Computed values

Compound  Symmetry  System  Functional  V/N [Å³ per atom]
SnGe  F4̄3m  pressurized to 4.5 GPa  GGA-PBE  27.6